Calculated properties

SrCaO2 [I41/amd] was studied in GGA-PBEsol, where its electron band mass equals 0.53 m_e.